crystal & space group & system & method & remark & result \\
\hline
rutile germanium dioxide & P42/mnm & N–Al defect pair (N_O–Al_Ge), charge +1, spin 1/2, about C1 symmetry, nucleus: Ge with 5 O at 1.84 to 1.92 Å and 1 N at 1.94 Å, 1.94 Å from the atom with the most spin & r²SCAN on HSE06 geometries & this charge is never the stable one; the isotropic part lacks core polarization & a_iso(⁷³Ge) 14.6 MHz; anisotropic ⁷³Ge hyperfine coupling constant b (A∥ = a + 2b) 0.46 MHz \\
hafnon (hafnium silicate) & - & substitutional F on the O site (F_O), total magnetic moment 1 μB for q = 0 and 0 μB for q = -1 & HISS & one charge is never the lowest (negative U); such values missed their lab check & reorganisation energy λ for q = 0, starting at the q = -1 equilibrium geometry 2.03 eV; Huang–Rhys factor S for relaxation in charge state 0 from the geometry of charge state -1 42; effective harmonic phonon energy of the q = 0 potential energy curve in the 0/-1 configuration coordinate diagram 44 meV; reorganisation energy λ for q = -1, starting at the q = 0 equilibrium geometry 2.12 eV; Huang–Rhys factor S for relaxation in charge state -1 from the geometry of charge state 0 35; effective harmonic phonon energy of the q = -1 potential energy curve in the 0/-1 configuration coordinate diagram 57 meV \\
nickel monoaluminide & Pm-3m & random substitution of aluminum by tungsten, defect-to-lattice-site ratio 11.8:100, corresponding to 24% of the aluminum positions & r²SCAN on PBEsol geometries & - & N(E_F) 0.54 states/(eV atom) \\
polar Pca2₁ phase of Hf0.25Zr0.75O2 with 6.25 cat.% Ba and compensating vacancies on 3.12% of O sites & - & zero stress, single Zr23Hf7Ba2O62 SQS, lowest-energy unconstrained switching path found, 32 f.u. reversed & r²SCAN+rVV10 & - & cell volume per cation at the saddle point 34.02 Å^3; calculated energy band gap (at the transition state) 4.25 eV \\
ordered Ga0.5Al0.5Sb & P-4m2 & substitutional Hf on the Ga site (Hf_Ga), ordered alloy & HSE & - & Hf–Sb nearest-neighbour bond length for charge +1 2.78 angstrom; Hf dopant offset from the lattice site at q = +1 0.04 angstrom; Hf–Sb nearest-neighbour bond length for charge 0 2.79 angstrom; Hf dopant offset from the lattice site at q = 0 0.04 angstrom \\
a-SiO2 (4.1 OH/nm²) & - & N atom (bonded to O and Si of the surface; accepting an H bond from O) of adsorbed atomic N, θ = 0.69 nm⁻² & r²SCAN on r²SCAN+rVV10 geometries & one small patch, and a learned potential made the glass; the surface is metastable, as it has a lower form; a bond of the surface opens & ground-state partial charge on N from Bader analysis -0.65 e; on-site spin magnetic moment μ_s of N (ground state, no core hole) 0.51 μB \\
amorphous GaZnO_x (Ga/Zn = 1/1) & - & O atom (neighbours Ga at 1.90 Å (which has 4 O), Zn at 1.98 Å (4 O), Zn at 1.99 Å (4 O), Zn at 2.03 Å (4 O)), quenched structure 7, no defects, broadening of 1 eV, energy axis shifted so the ZnO peak matches experiment & r²SCAN with half a core hole & such values missed their lab check; a learned potential made the glass & onset energy of the oxygen K-edge NEXAFS spectrum at the 0.25 Mb level 532.73 eV; centroid energy of the O K-edge absorption spectrum between 528 and 548 eV 538.96 eV; O K-edge XAS peak position (1st of 2 peaks) 535.8 eV; O K-edge NEXAFS peak energy (2nd peak out of 2) 538.7 eV \\
TaC & Fm-3m & interstitial He, most stable site, He next to 4 C and 4 Ta & r²SCAN & - & d_min(He-C) 2.01 angstrom; d_min(He-Ta) 2.08 angstrom; d(He–nearest ideal Ta site) 1.93 angstrom \\
gallium arsenide & F-43m & Si_Ga at the As-core Lomer edge dislocation, Burgers vector 1/2⟨110⟩, line along ⟨110⟩, glide plane (001), core structure: 5/7 ring, one defect per 16.0 Å of line & HSE06 on r²SCAN geometries & not checked against measurements; the crystal between the cell's cores is strongly sheared & most stable charge state at the dislocation core with the Fermi level 47% of the way up the gap 1 e; ground-state charge of the defect in bulk material away from the dislocation, Fermi level 47% of the gap above the valence band edge 1 e \\
acetic acid adsorbed on bare Si(111), with adatoms and rest atoms (2×2) & - & adsorbed without dissociation, 0.65/nm² & r²SCAN+rVV10 & at best metastable, as a reacted form is lower in r2SCAN+rVV10; a bond of the surface opens & surface deformation energy 1.27 eV; E_def(adsorbate) 3.65 eV; interaction energy of the deformed adsorbate and surface -6.01 eV; change in nonlocal dispersion energy on adsorption -0.26 eV \\
bixbyite indium oxide & Ia-3 & Zn–Ge defect pair (Zn_In–Ge_In), charge +1, spin 1/2, on the In site with 6 O at a mean 2.18 Å and the In site with 6 O at a mean 2.19 Å, about C1 symmetry, nucleus: Zn with 5 O at 2.04 to 2.19 Å, part of the defect, 2.19 Å from the atom with the most spin & HSE & a lower, rearranged state exists & ⁶⁷Zn quadrupolar coupling constant C_Q -14.9 MHz; asymmetry of the EFG tensor 0.35; N↑ − N↓ in the atom's Voronoi cell 0.005 electrons; spin-up minus spin-down s occupation in the atom's PAW sphere -0.010 electrons; p-orbital spin population in the atom's PAW sphere -0.006 electrons; integrated d spin density inside the atomic PAW sphere 0.024 electrons \\
bare m-HfO2(001) surface & - & N atom (bonded to N, and to Hf of the surface) of intact adsorbed N2, θ = 0.95 nm⁻² & HSE06 ΔSCF on r²SCAN+rVV10 geometries & its lab check passed, but had no case like this; the surface is metastable, as it has a lower form; less sure, as electrons probably drifted into a level that the hole pulls down & binding energy E_b of the nitrogen 1s level with respect to the vacuum level of the surface without adsorbates (calibrated to one measured line) 408.92 eV \\
amorphous In-Ga oxide (In:Ga = 2:1) & - & Ga atom (bonded to 5 O at 1.90 to 2.00 Å), defect-free, quenched sample 7 & r²SCAN & such values missed their lab check; a learned potential made the glass & ⁷¹Ga quadrupole coupling C_Q (eQV_zz/h) 10.4 MHz; asymmetry η_Q of the quadrupole coupling tensor 0.28 \\
amorphous InGaO_x (In/Ga = 1/1) & - & Ga atom (bonded to 4 O; 3.66 Å from the defect) at an O vacancy with one H 2.1 Å away (charge -1; as H on metal; the missing O was bonded to 2 In and 1 Ga; the metals nearest to the vacant site are Ga at 1.6 Å, In at 2.0 Å, In at 2.2 Å, In at 3.7 Å and Ga at 3.7 Å) & r²SCAN & not checked against measurements; a learned potential made the glass; it may ionize in a larger cell; metals trap two of the electrons, and in HSE06 such forms are almost never as stable as charge +1; without the cell's charged background, about 0.2 eV higher per unit of positive charge; with the core hole its sign may differ & initial-state contribution to the Ga 1s binding energy shift from the average over Ga atoms in the defect-free film -0.10 eV; change in the atom's initial-state Ga 1s binding energy on introducing the defect -0.02 eV \\
sapphire (alumina) & - & substitutional Ta on the Al site (Ta_Al), charge 0, spin 1, about C3 symmetry, nucleus: Ta with 6 O at 2.04 to 2.12 Å, part of the defect and with the most spin & DD-PBE0 on HSE06 geometries & - & N↑ − N↓ in the atom's Voronoi cell 1.422 electrons \\
one additional N atom incorporated in an amorphous Ru72B28 matrix & - & in one cell, at the highest saddle of the easiest endless path, with nearby atoms Ru 1.90, Ru 1.92, Ru 2.00, Ru 2.03, B 2.05 Å away, without zero-point energy & RPBE on rescaled r²SCAN geometries & not checked against measurements; a most stable site has a host atom moved to another place, and a lower one may have been missed; for H in metallic glasses such barriers are mostly above the measured ones; a learned potential made the glass & diffusion barrier 1.56 eV \\
R3m-phase InGaZnO4 doped on the In site at Re/(Re + In) = 11.1 at.% (1.4×10²¹ Re atoms/cm³) & - & layered Ga/Zn ordering, periodically repeated neutral impurities, r2SCAN lattice of the pure host crystal, spin-orbit coupling not included & HSE06 on r²SCAN geometries & not checked against measurements & rigid-band E_F − E_CBM of the pure host at equal electron concentration 1.329 eV; rigid-band density of states at the Fermi level of the undoped host at the same electron concentration 2e+21 per eV per cm³ \\
H in place of one Ru atom 4.2 Å below the Ru/Si-terminated CsCl-type RuSi(110) surface & - & H sits at the side of the vacancy, whose formation is included & rev-vdW-DF2 & - & height of the hydrogen atom over the uppermost atoms of the pristine surface -3.41 angstrom; deviation of the hydrogen atom from the regular lattice position 1.14 angstrom; H–Ru nearest-neighbour distance 1.63 angstrom; Bader net atomic charge Q(H) -0.21 e; maximum host-atom displacement 0.14 angstrom \\
wurtzite ZnO & P63mc & Cr on Zn's site, charge +2, 2 unpaired electrons, no free-carrier scattering, 1e20 defects/cm³ & r²SCAN + T-matrix and Boltzmann transport & this method missed its lab check on dopants that give free carriers; the defect's scattering is probably a little low; leaves out scattering by the defect's spin or reorientation; the longest shear waves are probably too slow & average inverse relaxation time for phonon-defect scattering at 0.5 THz 0.024 ns⁻¹; average inverse relaxation time for phonon-defect scattering at 1 THz 0.28 ns⁻¹ \\
Ir & Fm-3m & cleavage through a sheet of Y on Ir sites in the (111) plane, 3.91 Y per nm² or 1 per 4 primitive cells of the plane, neutral cell, cut between atomic planes 2.22 Å apart & r²SCAN & not checked against measurements & energy per unit cross-sectional area to cleave into two relaxed surfaces 3.89 J/m2 \\
3C-SiC (F-43m) with Mg on 6.25% of the Si sites (3.0×10²¹ cm⁻³) & - & periodic array of neutral dopants, at the undoped r2SCAN lattice, no spin-orbit coupling & HSE06 on r²SCAN geometries & not checked against measurements & calculated host E_g without dopants 2.223 eV \\
oxidation of the Si-Si bond of Si(SiH3)3-SiH3 (Si cluster model) by H2O2(aq) with F⁻(aq) & - & 1 mol dm⁻³ preassociated etchant, 3 further water molecules treated explicitly, oxidation in more than one elementary step & ωB97M-V/C-PCM//B3LYP-D4 & this method missed its lab check; no saddle was found, so a constrained structure stands in for it & Gibbs energy at 25 °C of transition state 1 (Si–F formation with Si–Si scission) with respect to the infinitely separated reactants 58.8 kJ mol⁻¹ \\
single Ni atom adsorbed on the Ag(111) surface at a biaxial tensile strain of 1.5% & - & - & GGA-PBEsol & not checked against measurements & ΔE_hop, easy direction 0.077 eV \\
reaction 1/3 AlH3(N(CH3)3)(g) + 1/2 [RhCl(CO)2]2(g) → Rh(s) + 1/3 AlCl3(g) + 1/3 N(CH3)3(g) + 2 CO(g) + 1/2 H2(g) & - & - & ωB97M(2) with measured sublimation enthalpies & the same calculation in ωB97M-V missed its lab check & reaction enthalpy at 298 K 0.17 eV \\
substitutional Mg on W sites at the (114)[1-10] symmetric tilt grain boundary of C11b-WSi2 & - & 1 solute atom per 0.82 nm² & r²SCAN & not checked against measurements & change in Griffith work of interfacial separation per solute atom (Rice-Wang, negative if embrittling), solute at the energetically preferred site on either fracture surface -1.98 eV; change in work of separation per unit area (solute at its most stable site on either fracture surface) -0.39 J/m2; fracture-surface segregation energy, lowest over the sites of both surfaces, relative to substitutional solute in bulk WSi2 (negative = attractive) -3.39 eV \\
interstitial chlorine just below the silicon-terminated (10-12) surface of TaSi2 & - & 1.0 chlorine atoms per nm², in the most stable of the sites lying 2.15 to 4.3 Å under the surface & rev-vdW-DF2 & this method missed its lab check on pure metals; metastable, as a structure with a displaced host atom lies over 1 eV lower; reference state: a host atom moved far off its site & relative energy vs. surface Cl 8.07 eV \\
pristine (110) surface of rutile SnO2 & - & ordered monolayer of the carboxylic acid C5H10O2 (R-COOH → RCOO* + H*, R = butyl, H* on a surface anion), molecular coverage 4.66 nm⁻², 2 per periodic cell & optB88-vdW on rev-vdW-DF2 geometries & this kind of calculation missed its lab check; sensitive to the slab's thickness; such changes were mostly too negative; not every molecule is bonded to the surface; protons moved, so the layer isn't quite the equation's product & work function shift ΔΦ on coating (vacuum-level step, excluding band bending) -2.12 eV \\
wurtzite aluminum nitride & - & Si–S defect pair (Si_Al–S_N), spin-1/2 center with charge +1, near-Cs symmetry & DD-PBE0 on HSE06 geometries & - & total spin population on the Al atoms 0.26 electrons; total spin population on the N atoms 0.36 electrons; total spin population on the S atoms 0.01 electrons; total spin population on the Si atoms 0.38 electrons \\
Si-substituted diamond (Fd-3m, Si/(Si+C) = 3.12%, Si content 5.5×10²¹ cm⁻³) & - & periodically repeated neutral dopants, lattice constants fixed at the undoped r2SCAN values, no SOC & TASK on r²SCAN geometries & the same calculation in HSE06 missed its lab check & calculated Δ(E_C − E_V) on doping for the host-like band edges -0.266 eV \\
monoclinic zirconia & P21/c & Cl–C defect pair (Cl_O–C_O), O site (3 × Zr, 2.05–2.16 Å), q = +3 & r²SCAN & such values missed their lab check & initial-state ΔE_B(O 1s), defective minus perfect crystal, for a single atom 2.4 Å from the defect centre (lower signed value of 2 site types there) 0.67 eV; O 1s BE shift vs. defect-free bulk in the initial-state approximation (single atom 2.4 Å from the defect centre, higher-valued of 2 environments at this distance) 2.09 eV; O 1s initial-state CLS (binding-energy scale, perfect-crystal reference) of one atom at a distance of 2.6 Å from the defect centre 0.68 eV; O 1s BE shift vs. the defect-free crystal in the initial-state approximation (single atom 2.9 Å from the defect centre, 3rd highest in value of 3 environments at this distance) 0.53 eV; initial-state O 1s core-level shift (ΔBE) from pristine bulk for one atom in the shell 2.9 Å from the defect center, ranked 2nd of the shell's 3 site classes by decreasing value 0.63 eV; initial-state O 1s core-level binding-energy shift relative to the perfect crystal (single atom 2.9 Å from the defect center, highest value among 3 inequivalent sites at that distance) 1.96 eV \\
rock-salt MgO with 2 Zr for Mg and 2 Mg vacancies in 16 formula units & - & lowest arrangement found, stress-free, space group C2/m, pseudocubic axes a ≤ b ≤ c & PBEsol on r²SCAN+rVV10 geometries & this method missed its lab check & high-frequency dielectric constant along a 3.54; ε_∞ along b 3.52; ε_∞ along c 3.52 \\
BeO & P63mc & wurtzite structure, in shear on (10-10) along [-12-10], other stresses relaxed & GGA-PBEsol & not checked against measurements & engineering shear strain γ_m corresponding to the stress maximum 28 % \\